- LaPt2Au3 in P6/mmm: DFT-r2SCAN density of states at the Fermi level 0.22 per eV per atom